DFT results

Crystal	Case	Method	Remark	Result
In-Zn-O in the amorphous phase (In:Zn at. ratio 2:1)	O atom (bonded to 2 In and 1 Zn; 3.61 Å from the defect) at an O vacancy holding two H (charge 0; as two H on metals; the missing O was bonded to 4 In; nearest metals In at 2.1 Å, In at 2.2 Å, In at 2.7 Å, In at 3.0 Å and In at 3.5 Å)	r2SCAN	such values missed their lab check; a learned potential made the glass; the structure isn't a minimum in HSE06	quadrupole coupling C_Q of ¹⁷O 5.14 MHz; field-gradient asymmetry η 0.08
amorphous HfO2 with 6.7 OH per nm²	reaction Hf(NEtMe)4 → HfC12H32N4(H)* (in which the surface's O-H bond parts, with what it took from the surface in brackets; Hf(NEtMe)4 = tetrakis(ethylmethylamido)hafnium) at a full inhibitor layer of (dimethylamino)trimethylsilane (bound by SiMe3(NMe2) + H* → SiC3H9* + C2H7N; 2.5 per nm²), less one molecule per cell,, 1.19 nm² cell	optB88-vdW//r²SCAN+rVV10	not checked against measurements; a product has no bond to the surface, and might desorb; one patch of a glass that a learned potential made	reaction energy (from the separated reactants to the adsorbed products) -1.42 eV
Cu<sub>2</sub>O(100) with 5.6×10¹⁴ cm⁻² bridging OH (copper native oxide model)	reaction [C4H9O3P]H* + Hf(NMe2)4 → [C4H9O3P]Hf(NMe2)3* + HNMe2 (Hf(NMe2)4 = tetrakis(dimethylamido)hafnium) at a full inhibitor layer of butylphosphonic acid (bound by BuPO3H2 + OH* → PC4H10O3* + H2O; 5.6 per nm²), 1.43 nm² cell, gas at 10 Pa	transition-state theory on optB88-vdW//r²SCAN+rVV10	not checked against measurements; from a constrained structure, not a true saddle; the final products' energy is unknown; with estimated vibrations	log10 of the net rate per site in s⁻¹, ignoring competing reactions (150 °C) -64.6; log10 of the net rate per site in s⁻¹, ignoring competing reactions (250 °C) -53.3; log10 of the net rate per site in s⁻¹, ignoring competing reactions (350 °C) -45.6
N on O's site in amorphous Ga2O3	-	DD-PBE0	a learned potential made the glass; not checked against measurements, and a related check on crystals missed	standard deviation over sites of the transition level (+1/-1) 0.25 eV; standard deviation over sites of the transition level above valence band (+1/-1) 0.28 eV
perovskite modification of CaHfO<sub>3</sub>	(001) film at +2% biaxial strain, space group P21/m, pseudocubic axes a ≤ b	r²SCAN+rVV10	this method missed its lab check; r2SCAN+rVV10 missed a lab check of how strain shifts anatase's soft mode	soft-mode frequency along a 109 cm-1; soft-mode frequency along b 80 cm-1; soft-mode frequency along c 170 cm-1; soft-mode share of the ionic permittivity along a 0.18; soft-mode share of the ionic permittivity along b 0.39; soft-mode share of the ionic permittivity along c 0.10
clean (001) surface of C54-type TiSi<sub>2</sub>	HfCl4 adsorbed on a full inhibitor layer of ethanol (bound by EtOH → C2H5O* + H*; 5.1 per nm²), less one molecule per cell,, 1.57 nm² cell, gas at 10 Pa	transition-state theory on r²SCAN+rVV10	not checked against measurements; the slab has a lower form; with estimated vibrations	log10 of the equilibrium fractional coverage by the intact molecule, ignoring reactions (250 °C) -8.0
Ge(100)-(2×1)-H phase with all dimers doubly occupied as H–Ge–Ge–H	gain peak (mostly the umbrella of CH3 bonded to N; the lower in wavenumber of 2 such) in the infrared difference spectrum (after less before, reacting groups only, field normal to the surface, 20 cm-1 line width) of the step Ge-H* + SiMe3(NMe2) → Ge-NMe2* + SiHMe3, 1.3 nm² cell	r²SCAN+rVV10	the product may have lower forms	harmonic wavenumber 1419 cm-1
an O vacancy near the interface of amorphous Al2O3 on amorphous InGaZnO4	0.4 Å into the amorphous Al2O3 from interface 2, total charge 0, reaction: the O vacancy + H2 → 2 H on its cations	HSE06	one path at one site in one model; the H2 is bound to the site; the start is hardly a minimum; not checked against measurements	forward barrier 0.02 eV; reaction energy (final less initial state) -0.94 eV
one Au atom on free-standing pristine monolayer 1T-HfSe2	-	rev-vdW-DF2 on r²SCAN+rVV10 geometries	the same calculation in r2SCAN+rVV10 missed its lab check; may not be converged	binding energy (at its deepest site, against the free atom, positive if bound) 1.45 eV; energy relative to the free atom (at the transition state for passing through) 0.08 eV
the aqueous cleavage of the Si-O bond of SiF3-OSiH3 (a cluster model of SiO2) by NH2O⁻	3 further explicit waters, etchant at 1 mol/L, associative path	ωB97M-V/SMD//B3LYP-D4	this method missed its lab check	Gibbs energy of the reactant complex relative to the separated reactants (25 °C) 43.0 kJ/mol; Gibbs energy of the first intermediate relative to the separated reactants (adduct, 25 °C) -45.1 kJ/mol; Gibbs energy of the second transition state relative to the separated reactants (Si-O forms and H transfer, 25 °C) -26.5 kJ/mol; Gibbs energy of the second intermediate relative to the separated reactants (adduct, 25 °C) -89.9 kJ/mol; Gibbs energy of the third transition state relative to the separated reactants (Si-N breaks, 25 °C) -60.6 kJ/mol; Gibbs energy of the third intermediate relative to the separated reactants (adduct, 25 °C) -87.7 kJ/mol
the reaction MoH2* + H* → MoH* + H2* on Mo/N-terminated β-Mo2N(001)	-	RPBE//rev-vdW-DF2	-	activation barrier from the separately adsorbed reactants 0.97 eV
α-cristobalite SiO<sub>2</sub>(101) with 4.9 Q³ silanols/nm²	Al atom (in C6H19AlN3; bonded to 3 N, and to O of the surface) of reacted Al(NMe2)3 (turned into C6H19AlN3 (with H from the slab, on O)), coverage 0.61 per nm²	r²SCAN ΔSCF on r²SCAN+rVV10 geometries	its lab check passed, but had no case like this; its calibration, in a metal, may not carry over; other products may be lower	core-level Al 2p3/2 binding energy (from the vacuum level of the adsorbate-free surface, calibrated to one measured line) 79.05 eV
amorphous InGaZnO4 of low density (4.75 g/cm³)	O atom (bonded to 1 In, 1 Ga and 1 Zn; to 2 In, 1 Ga and 1 Zn without the defect; 3.53 Å from the defect) at an O vacancy holding two H (charge 0; as two H on metals; the missing O was bonded to 2 In and 1 Zn; nearest metals In at 2.1 Å, In at 2.5 Å, Zn at 2.5 Å, Zn at 2.6 Å and Zn at 3.7 Å)	HSE06 on r²SCAN geometries	such values missed their lab check; a learned potential made the glass	quadrupole coupling C_Q of ¹⁷O 4.50 MHz
Cu segregant at the Σ11 (113)[1-10] STGB in fcc Al	substituting on the most open Al site, one solute atom per 0.93 nm²	r2SCAN	this method missed its lab check	segregation energy from a substitutional site in bulk Al (negative if bound) 0.18 eV
Si-substituted rutile TiO<sub>2</sub> (1 Si_Ti per 8-f.u. cell)	(110) film clamped to the lattice of SnO2, space group P1, the ideal rutile cell's axes a ≤ b	PBEsol	not checked against measurements; for one orientation of the dopants; the cell is polar, so this may be a frozen ferroelectric's response; undoped rutile TiO2 comes out much too soft; includes local shifts around the defects	ionic polarization from formal charges 14.0 μC/cm²
AlCl3 at the mono-Cl-terminated Si(111) surface, one Cl per topmost Si	non-dissociative adsorption, θ = 0.87 nm⁻²	HSE06-D3//r²SCAN+rVV10	not checked against measurements; counts from the monomer, though the vapour can be largely dimers	adsorption energy (negative if bound) -0.43 eV